With r2SCAN meta-GGA, we obtain for rhombohedral Li6O6Os [R-3, no. 148] an asymmetry parameter η of the Li EFG tensor of 0.33, an EFG tensor eigenvalue V_zz for Os of -18.9 ×10²¹ V/m² and an asymmetry parameter η of the Os EFG tensor of 0.12.
Calculations on tetragonal Au2PdY3 [P4/mmm, no. 123] with r2SCAN meta-GGA yield an EFG tensor eigenvalue V_zz for Au of -0.78 ×10²¹ V/m² and an asymmetry parameter η of the Au EFG tensor of 0.00.